Computed values

BaFeCu₂As₂ (Cmcm), transition: Néel by PBE force theorem, Monte Carlo => Néel temperature by the force theorem 216 K
K2MnCl5 (P4/mmm), transition: Néel by PBE force theorem, Monte Carlo => Néel temperature by the force theorem 131 K
α-Fe₂O₃, transition: Néel by PBE force theorem, Monte Carlo => Néel temperature by the force theorem 1480 K; vs experiment: Néel temperature = 675 °C (hematite (α))
NbMnAs (Pnma), transition: Néel by PBE force theorem, Monte Carlo => Néel temperature by the force theorem 434 K